Crystal  Symmetry  Case  Functional  Result
hexagonal NbSe2 (niobium selenide)  P6_3/mmc  ε_[1-100] = +1.5%, uniaxial  GFN1-xTB (tight binding)  electronic DOS in a window of about ±0.4 eV centered on the Fermi energy 1.007 states/eV per atom; strain energy Es 0.856 meV/atom; tension-positive uniaxial stress 0.946 GPa
triclinic Ni8PdAuSn2 intermetallic  P-1  P = 5 GPa  GGA-PBEsol  electronic DOS in a window of about ±0.4 eV centered on the Fermi energy 1.251 states/eV per atom
monoclinic InGeSb  Cm  -  TM  electronic DOS in a window of about ±0.4 eV centered on the Fermi energy 0.418 states/eV per atom
monoclinic CuInW2Se8 (copper indium tungsten selenide)  C2/c  -  vdW-DF2  electronic DOS in a window of about ±0.4 eV centered on the Fermi energy 0.434 states/eV per atom
triclinic Co2PdSe4 (cobalt palladium selenide)  P-1  P-1-ordered  HSEsol  electronic DOS in a window of about ±0.4 eV centered on the Fermi energy 0.334 states/eV per atom
Ti8CdCu3  C2/m  -  vdW-DF-cx  electronic DOS in a window of about ±0.4 eV centered on the Fermi energy 0.893 states/eV per atom
trigonal Ti2Ir3Ru3 intermetallic  P-3m1  -  HSE  electronic DOS in a window of about ±0.4 eV centered on the Fermi energy 0.615 states/eV per atom; G_Hill 131.4 GPa; modulus of elasticity (Hill average) 343.0 GPa; elastic modulus C11 503.5 GPa; elastic modulus C12 217.4 GPa; elastic modulus C13 173.4 GPa
tetragonal Ba2CoOsO6 (barium cobalt osmium oxide)  P4/mmm  P4/mmm site ordering, fraction of unlike pairs = 67%  GGA-PBEsol  electronic DOS in a window of about ±0.4 eV centered on the Fermi energy 0.615 states/eV per atom; spin polarization near the Fermi level -7.98 %; maximum spin magnetic moment on a single atom 2.380 Bohr magnetons; total energy with respect to the Fm-3m-ordered phase 27.96 meV/atom
orthorhombic HfMoSi (hafnium molybdenum silicide)  Pnma  -  HLE17  electronic DOS in a window of about ±0.4 eV centered on the Fermi energy 0.472 states/eV per atom
orthorhombic V5Co6Si (vanadium cobalt silicide)  Cmmm  -  r²SCAN  electronic DOS in a window of about ±0.4 eV centered on the Fermi energy 0.571 states/eV per atom; spin polarization near the Fermi level 83.71 %; maximum spin magnetic moment on a single atom 1.397 Bohr magnetons
monoclinic V2Hf2S5Se3  Pm  -  r2SCAN+D3(BJ)  electronic DOS in a window of about ±0.4 eV centered on the Fermi energy 0.389 states/eV per atom; spin polarization near the Fermi level 76.79 %; maximum spin magnetic moment on a single atom 1.333 Bohr magnetons
tetragonal Mg3NbIr4 intermetallic  P4/mmm  -  GGA-PBEsol  electronic DOS in a window of about ±0.4 eV centered on the Fermi energy 0.267 states/eV per atom
rhombohedral MgMnRh2 intermetallic  R-3m  -  AM05  electronic DOS in a window of about ±0.4 eV centered on the Fermi energy 0.676 states/eV per atom; maximum spin magnetic moment on a single atom 3.373 Bohr magnetons
triclinic MoSeTe  P1  -  TM  electronic DOS in a window of about ±0.4 eV centered on the Fermi energy 0.306 states/eV per atom
monoclinic W3MoSe4Te4  Pm  +1.5% biaxial strain parallel to (001)  rev-vdW-DF2  electronic DOS in a window of about ±0.4 eV centered on the Fermi energy 0.314 states/eV per atom; strain energy Es 5.694 meV/atom; average in-plane normal stress (+ tensile, − compressive) 2.469 GPa
monoclinic Zr2VCo2Cu intermetallic  C2/m  -  HSE  electronic DOS in a window of about ±0.4 eV centered on the Fermi energy 0.699 states/eV per atom
orthorhombic Ti6MoCo5 intermetallic  Immm  -  r²SCAN  electronic DOS in a window of about ±0.4 eV centered on the Fermi energy 0.565 states/eV per atom; spin polarization near the Fermi level 53.76 %; maximum spin magnetic moment on a single atom 1.323 Bohr magnetons
FeB-type HfSi  -  -  r²SCAN  electronic DOS in a window of about ±0.4 eV centered on the Fermi energy 0.244 states/eV per atom
trigonal Zr3IrCo2 intermetallic  P-3m1  -  GAM  electronic DOS in a window of about ±0.4 eV centered on the Fermi energy 0.794 states/eV per atom; spin polarization near the Fermi level 13.55 %; maximum spin magnetic moment on a single atom 1.470 Bohr magnetons
hexagonal Ca3Ta2O3S4  P6_3  -  GGA-PBEsol  electronic DOS in a window of about ±0.4 eV centered on the Fermi energy 0.274 states/eV per atom; elastic modulus C11 -282.7 GPa; elastic modulus C12 418.9 GPa; elastic modulus C13 50.14 GPa; elastic modulus C33 131.4 GPa; elastic modulus C44 28.53 GPa
orthorhombic Zr4TiTaN6 (zirconium titanium tantalum nitride)  Amm2  under biaxial strain of +2% in the (100) plane, other dimensions fixed  r²SCAN  electronic DOS in a window of about ±0.4 eV centered on the Fermi energy 0.328 states/eV per atom; strain energy Es 17.78 meV/atom; average in-plane normal stress (+ tensile, − compressive) 12.32 GPa
cubic LuIn3 intermetallic  Pm-3m  -  HSE  electronic DOS in a window of about ±0.4 eV centered on the Fermi energy 0.376 states/eV per atom
orthorhombic La2SbSe  Imma  -  r²SCAN  electronic DOS in a window of about ±0.4 eV centered on the Fermi energy 0.430 states/eV per atom; total energy with respect to the P4/mmm-ordered phase -6.902 meV/atom
orthorhombic FePt5 intermetallic  Cmmm  non-spin-polarized  r²SCAN  electronic DOS in a window of about ±0.4 eV centered on the Fermi energy 1.659 states/eV per atom
trigonal PdAg3Au3In5 intermetallic  P3m1  -  HSE  electronic DOS in a window of about ±0.4 eV centered on the Fermi energy 0.323 states/eV per atom
tetragonal V2CrMo3Mn6 intermetallic  I4mm  P = 3 GPa  r²SCAN  electronic DOS in a window of about ±0.4 eV centered on the Fermi energy 0.971 states/eV per atom
orthorhombic In6PSb5  Pmmm  -  HSE  electronic DOS in a window of about ±0.4 eV centered on the Fermi energy 0.468 states/eV per atom
monoclinic CaIrCoSi2 (calcium iridium cobalt silicide)  C2  -  GGA-PBEsol  electronic DOS in a window of about ±0.4 eV centered on the Fermi energy 0.428 states/eV per atom; total energy with respect to the I-4m2-ordered phase -0.265 meV/atom
tetragonal ZrAuIn intermetallic  P-42m  -  SCAN  electronic DOS in a window of about ±0.4 eV centered on the Fermi energy 0.477 states/eV per atom
Ga5B2P4Sb3  R3m  -  LDA  electronic DOS in a window of about ±0.4 eV centered on the Fermi energy 0.088 states/eV per atom
Ru3Pd3Al5Sn  Cmm2  +1% biaxial strain in the (001) plane  LDA  electronic DOS in a window of about ±0.4 eV centered on the Fermi energy 0.259 states/eV per atom
tetragonal Ba5Mn5O13 (barium manganese oxide)  P4/m  -  GGA-PBEsol  electronic DOS in a window of about ±0.4 eV centered on the Fermi energy 0.147 states/eV per atom; spin polarization near the Fermi level 93.28 %; maximum spin magnetic moment on a single atom 3.157 Bohr magnetons